Simulation summary

amorphous InGaZnO4 of low density (5.24 g/cm³), O atom (neighbours Ga at 1.84 Å (which has 4 O), Ga at 1.97 Å (5 O), Zn at 2.03 Å (5 O), In at 2.64 Å (5 O); 2.25 Å from the defect) at an O vacancy (charge +2; the missing O was bonded to 1 In and 2 Ga; nearest metals Ga at 2.0 Å, In at 2.6 Å, Zn at 2.8 Å, Ga at 2.8 Å and Ga at 3.2 Å) by HSE06 on r²SCAN geometries (remark: such values missed their lab check; a learned potential made the glass; includes a lasting rearrangement of the glass) => C_Q (e²qQ/h) of ¹⁷O -3.53 MHz, quadrupolar asymmetry parameter ηQ 0.68
wurtzite GaN, point defect Bi_Ga, 1E20 defects/cc, defect charge +2, free-carrier scattering off by PBEsol (partly with r²SCAN force constants) + T-matrix and Boltzmann transport (remark: the same calculation in r2SCAN missed its lab check on dopants that give free carriers; from a small supercell, whose images affect the defect strongly) => average mass-only phonon-defect scattering rate at 1 THz 0.23 ns⁻¹, average mass-only phonon-defect scattering rate at 1.5 THz 1.5 ns⁻¹, average mass-only phonon-defect scattering rate at 2 THz 7.7 ns⁻¹, average mass-only phonon-defect scattering rate at 3 THz 160 ns⁻¹, average mass-only phonon-defect scattering rate at 4 THz 56 ns⁻¹, average mass-only phonon-defect scattering rate at 6 THz 33 ns⁻¹
wurtzite AlN (P63mc), Mg_Al-H_i, charge -1, spin 1/2, about Cs symmetry, nucleus: N with 4 Al at 1.89 to 1.92 Å, 2.32 Å from the atom with the most spin by r²SCAN on HSE06 geometries (remark: this charge is never the stable one) => quadrupolar coupling constant CQ for nitrogen-14 0.05 MHz, Voronoi spin population of the atom 0.054 electrons
cubic AuAl2 (Fm-3m), free-standing 2.34 nm thick (110) film, number of atomic layers N = 11 by DFT (r2SCAN) => density of states at the Fermi level 0.309 states/(eV atom)
GeH2(OH)-GeH3 as a germanium cluster model, Ge-Ge bond oxidized by H2O2(aq) with HF(aq), 3 extra waters included explicitly, relative to the preassociated etchant at 1 M, multistep oxidation path by ωB97M-V/SMD//B3LYP-D4 (remark: this method missed its lab check) => relative electronic energy of the pre-reactive complex (separated reactants set to zero) -32.4 kJ/mol, relative electronic energy of the adduct intermediate (separated reactants set to zero) -22.8 kJ/mol, electronic energy of the post-reactive complex measured from the reactants at infinite separation -419.6 kJ/mol
α-cristobalite SiO2(101) surface with 4.9 single silanol groups per nm², band of the Si-O stretch of O bonded to Hf and Si (mixed with the Hf-O stretch of O bonded to Hf and Si; one mode per cell) at the reacting site before the step O-HfCl3* + glycol → O-HfCl2(OCH2CH2OH)* + HCl (earlier: HfCl4 binds at O-H and loses Cl as HCl), lateral cell size 1.6 nm² by r²SCAN+rVV10 => avg. bond length (stretching bonds) 1.620 Å, bond-projected interatomic force constant in Cartesian coordinates 23.5 eV/Å², fraction of the band's vibrational character from the assigned motion 52 %
transition state for the gas-phase protolysis reaction NbCl4F + HF → NbCl3F2 + HCl, via the spin-singlet route by ωB97X-D3(BJ) => absolute value of the imaginary frequency 652 cm^-1, total Hirshfeld charge of the reactant 1 fragment 0.06 e
CH2N(ads) → CH2(ads) + N(ads) on CoSi2(110) with mixed Co/Si termination by RPBE//rev-vdW-DF2 (remark: not checked against measurements) => reaction energy with each species adsorbed separately -0.02 eV
HfO2(001) (monoclinic, aminated, 3.8 bridging NH2 + 3.8 bridging OH per nm²), O atom (in CHO2; bonded to C, and to Hf of the surface) of reacted HCOOH (split into CHO2 (on Hf) and H (on N)), adsorption density 0.95 nm⁻² by r²SCAN ΔSCF on r²SCAN+rVV10 geometries (remark: not checked against measurements; the surface is metastable, as it has a lower form; other products may be lower) => O 1s core-electron binding energy shift (ΔCEBE) relative to O bound to C in an isolated HCOOH molecule -1.78 eV, ΔBE_initial(O 1s) vs. O bonded to C in HCOOH(g) 0.28 eV, final-state term of ΔBE(O 1s) vs. gas-phase HCOOH (reference O bonded to C) -2.06 eV
Ru/Si-terminated CsCl-type RuSi(110) precovered with 14.4 Si per nm², with SiHI2 adsorbed, simulation cell of 0.97 nm² in the surface plane by rev-vdW-DF2 => minimum Si-Si bond length between adsorbate and surface 2.34 Å, I–Si bond distance in the adsorbate 2.49 Å, Si–H bond distance in the adsorbate 1.50 Å
cleavage of CF2C(O)CC(CF)O* into CC(O)CC(CF2)O* and F* on Al/Cu-terminated η2-CuAl(001) (setting with b shortest and a longest) by harmonic transition-state theory on rev-vdW-DF2 (remark: this method missed its lab check on barriers; no saddle, as the path falls straight to the products) => log10 kf(200 °C) in s⁻¹ 12.2, log10 kf(300 °C) in s⁻¹ 12.2, log10 kf(400 °C) in s⁻¹ 12.2, log₁₀(k_−1/s⁻¹), reverse step, per site with θ = 1 for each reacting adsorbate, T = 300 °C -8.9
Sr,W-codoped polar orthorhombic ZrO2 (Pca2₁) with 6.25% Sr and 6.25% W on the cation sites, zero stress, single Zr28Sr2W2O64 SQS, homogeneous polarization switching via Pbcm, O ions crossing the cation planes by DFT (LDA) (remark: the same calculation in r2SCAN+rVV10 missed its lab check; real films switch at far lower fields) => intrinsic Ec from the steepest slope of the path (forward) 14.7 MV/cm, intrinsic Ec from the steepest slope of the path (backward) 15.0 MV/cm
Ge vacancy near the Al2O3/Ge(001) interface, in Ge, 4.7 Å from interface 1 (upper Ge(001) face in contact with Al2O3), site coordinated by 4 Ge by hybrid DFT (HSE06) (remark: one site in one model; not converged with the cell's size; this method missed its lab check) => vertical charge transition level above the Ge VBM (charge -2 → -3) 0.63 eV, lattice relaxation energy following the vertical -2 → -3 transition 0.07 eV, vertical charge transition level above the Ge VBM (charge -3 → -2) 0.48 eV, lattice relaxation energy following the vertical -3 → -2 transition 0.08 eV, mass-weighted displacement ΔQ between charge states -2 and -3 1.7 amu^½ Å
NH2/NH-terminated β-Si3N4(0001) (6.0 and 6.0 nm⁻², respectively), reaction N-Ti(NH2)2(NMe2)* + NH3 → N-Ti(NH2)3* + HNMe2 (co-reactant's ligand exchange; following N-H* + Ti(NMe2)4 → N-Ti(NMe2)3* + HNMe2 and then N-Ti(NMe2)3* + NH3 → N-Ti(NH2)(NMe2)2* + HNMe2 and then N-Ti(NH2)(NMe2)2* + NH3 → N-Ti(NH2)2(NMe2)* + HNMe2; the grafted Ti is bonded to one NH of the surface), periodic cell with a 1.50 nm² cross section by transition-state theory on HSE06-D3(BJ)//r²SCAN+rVV10 with a ωB97M-V cluster correction (remark: r2SCAN+rVV10 missed its lab check on barriers) => base-10 log of the elementary-step rate constant, in s⁻¹, from the adsorbed initial state at 300 °C 4.7, base-10 log of the elementary-step rate constant, in s⁻¹, from the adsorbed initial state at 400 °C 6.0
clean GaN(10-10) surface, reaction Ga(CH3)3(g) → Ga(CH3)2* + CH3* (dissociative adsorption; Ga(CH3)2 goes to the N atom and CH3 to the Sc atom) at two bonded surface atoms (bare Sc and bare N), 1.32 nm² slab cell by ωB97M-V//r²SCAN+rVV10 (remark: not checked against measurements) => adsorption energy before reaction (negative if bound) -2.39 eV
bixbyite In2O3 (Ia-3), Ga on In's site next to Ga on In's site, charge +1, spin 1/2, on the In site with 6 O at a mean 2.18 Å and the In site with 6 O at a mean 2.19 Å, about C1 symmetry, nucleus: Ga with 6 O at 1.97 to 2.09 Å, part of the defect, 2.08 Å from the atom with the most spin by hybrid DFT (HSE06) (remark: the isotropic part lacks core polarization) => gallium-69 contact hyperfine constant -53.4 MHz, axial hyperfine coupling constant b of ⁶⁹Ga (with A∥ = a + 2b) 0.73 MHz
Cl_O in amorphous Ga-Zn oxide (Ga:Zn = 2:1), averaged across sites by hybrid DFT (HSE06) (remark: a learned potential made the glass; not checked against measurements) => Fermi level, counted upwards from the conduction band minimum, at which the ion takes two electrons and parts into a neutral O vacancy and a distant ion (charge +1) 0.04 eV
In-Ga-Zn oxide (amorphous, 2:3:1 metal atomic ratio), O atom (bonded to 1 In and 2 Ga; 3.29 Å from the defect) at an O vacancy holding one H (charge +1; as H on metal; the missing O was bonded to 2 In and 2 Ga; nearest metals Ga at 1.9 Å, Ga at 2.4 Å, In at 2.4 Å, In at 2.8 Å and In at 3.4 Å) by DFT (r2SCAN) (remark: such values missed their lab check; a learned potential made the glass) => C_Q (e²qQ/h) of ¹⁷O 5.49 MHz, quadrupolar asymmetry parameter ηQ 0.52
monoclinic ZrO2 (P21/c), Cl on O's site next to Nb on Zr's site, charge -1, spin 1/2, on the O site with 3 Zr at a mean 2.09 Å, about C1 symmetry, nucleus: Zr with 7 O at 2.06 to 2.30 Å, 3.4 Å from the atom with the most spin by r²SCAN on HSE06 geometries (remark: not checked against measurements; the sign means little, as η is near 1) => e²qQ/h (⁹¹Zr) -22.7 MHz
hydroxylated α-Al2O3(0001), with 15.3 bridging OH per nm², intact adsorbed H2O2, coverage 0.73 per nm² by r²SCAN on r²SCAN+rVV10 geometries => adsorbate-induced vacuum level shift relative to the adsorbate-free surface 0.16 eV
O vacancy with 2 of its neighboring O swapped for 2 N, near the a-HfO2/a-In2O3 interface, d_int = 6.5 Å (in a-In2O3, from interface #1) by TASK (remark: one site in one model; shallow levels aren't counted; involves a charge at which two N have bonded as N2 or its anion; the defect moves or rebonds away from this site; includes a wider rearrangement of the stack) => stable defect charge at EF − EV = 0, with EV that of a-In2O3 6 e, stable charge state at the CBM of amorphous In2O3 4 e
amorphous ternary oxide containing gallium and zinc in a mole ratio of 1 to 5, O atom (neighbours Zn at 1.95 Å (which has 4 O), Zn at 2.00 Å (4 O), Zn at 2.01 Å (4 O), Zn at 2.02 Å (4 O)), quenched structure 3, no defects, broadening of 1 eV, energy axis shifted so the ZnO peak matches experiment by r²SCAN with a full core hole (remark: not checked against measurements; a learned potential made the glass) => O K-edge XANES peak height (absolute cross section, peak 1 of 4) 1.08 Mb, O K-edge absorption cross section at the 2nd of 4 peaks 0.94 Mb, oxygen K-edge X-ray absorption cross section at peak 3 of 4 0.49 Mb, cross section at the 4th of 4 maxima in the O K-edge XANES 0.46 Mb
SiH3CH3* dissociation to SiH2CH3* and H* on the Ni/Si-terminated NiSi(111) surface at a preadsorbed CH2CHCH2 coverage of 1.7 nm⁻², simulation cell of 1.16 nm² in the surface plane by rev-vdW-DF2 (remark: not checked against measurements) => reaction energy with each species adsorbed separately -1.18 eV
4H-SiC, V_Si-H_i, Si(h) site, total magnetization 2 μ_B (q = -1) and 1 μ_B (q = -2), metastable structure at q = -2 by DD-r²SCAN (remark: the spin is unsure; such values missed their lab check) => vertical luminescence energy for conduction-band electron capture, initial defect charge -1 0.64 eV, vertical absorption energy for exciting an electron from the defect at charge -2 to the conduction band 1.41 eV, classical (Franck-Condon) emission energy for radiative hole capture at charge -2 2.10 eV, vertical photoionization energy for hole emission from charge state -1 2.86 eV
GaSb (F-43m) with Al on 3.12% of the Ga sites (5.5×10²⁰ cm⁻³), periodic array of neutral dopants, at the undoped r2SCAN+rVV10 lattice, no spin-orbit coupling by LAK on r²SCAN geometries (remark: not checked against measurements) => L-valley offset from the conduction band edge in the undoped material 0.126 eV, Δ(EL − Ec) of the L conduction valley on doping -0.021 eV, Ec(0.81 ΓX) − E_CBM in the undoped host 0.455 eV, doping-induced shift of the conduction band valley at 0.81 of the way from Γ to X relative to the band edge -0.037 eV
amorphous ternary oxide containing indium and zinc in a mole ratio of 1 to 3, O atom (neighbours Zn at 1.84 Å (which has 4 O), Zn at 1.84 Å (4 O), In at 2.11 Å (4 O); H at 2.26 Å; 2.26 Å from the defect) at an O vacancy with one H 4.1 Å away (charge -1; as H on metal; the missing O was bonded to 1 In and 3 Zn; the metals nearest to the vacant site are In at 1.4 Å, Zn at 1.8 Å, Zn at 2.1 Å, Zn at 2.7 Å and Zn at 3.3 Å) by LAK on r²SCAN geometries (remark: such values missed their lab check; a learned potential made the glass; it may ionize in a larger cell; metals trap two of the electrons, and in HSE06 such forms are almost never as stable as charge +1) => C_Q (e²qQ/h) of ¹⁷O 5.60 MHz, quadrupolar asymmetry parameter ηQ 0.23
Si(110) surface with all other sites capped by H, band of the Si-H stretch of SiH3 bonded to Si (the lower in wavenumber of 2 such; 2 modes per cell) at the reacting site after the step SiH3CH3(g) → SiH3* + CH3* (at two bonded surface atoms (bare Si and bare Si)), lateral cell size 1.3 nm² by r²SCAN+rVV10 (remark: the product may have lower forms) => lowest harmonic frequency in the band 2187 cm^-1, maximum harmonic wavenumber among the band's modes 2203 cm^-1, band position in the harmonic approximation with the electric vector perpendicular to the surface 2188 cm^-1, harmonic frequency ω as probed by a surface-parallel IR field 2201 cm^-1
tetragonal Ru2Al3 (I4/mmm), point defect Sc_Ru by PBEsol on r²SCAN geometries (remark: not checked against measurements) => defect formation energy of dissolved Sc, chemical potentials fixed by bulk Sc and bulk Ru 1.19 eV
unpassivated (110) face of rutile-structured SnO2, ordered monolayer of the carboxylic acid C13H23F3O2 (R-COOH → RCOO* + H*, R = 12,12,12-trifluorododecyl, H* on a surface anion), Γ = 2.33 molecules nm⁻², 1/cell by optB88-vdW on rev-vdW-DF2 geometries (remark: not checked against measurements; sensitive to the slab's thickness) => grafting energy per molecule from the vapour onto the ungrafted surface (favourable when negative) -3.94 eV
the aqueous conversion of [Mg(C4H3O6)(H2O)4]⁻ (octahedral, singlet, ligand bound by 1 alcohol O and 1 alcohol OH, protonated at coordinated alcohol O) to [Mg(C4H4O6)(OH)(H2O)2]⁻ (octahedral, singlet, ligand bound by 1 alcohol OH and 2 carboxyl O, protonated at alcohol O and coordinated alcohol O), balanced by liquid water; ligand, in any protonation state: L-tartrate by r²SCAN-D4/SMD//B3LYP-D4 with no outer waters (remark: not checked against measurements) => standard Gibbs free energy change at 25 °C -3.4 kJ/mol
3-atom Sn cluster on the bare, p(2×2)-reconstructed Ge(100) surface with buckled dimers, without surface reaction by rev-vdW-DF2 (remark: the same calculation in r2SCAN+rVV10 missed its lab check; the flat form isn't level) => E_upright/heaped − E_flat 1.58 eV
gaseous CoCl(NH2), name: amidochlorocobalt by G0W0@ωB97X-D3(BJ)//ωB97X-D3(BJ) (remark: not checked against measurements) => binding energy of the occupied level numbered 19 from the HOMO, degenerate sets counted once 16.7 eV, binding energy of the occupied level numbered 20 from the HOMO, degenerate sets counted once 23.8 eV, binding energy of the occupied level numbered 21 from the HOMO, degenerate sets counted once 26.4 eV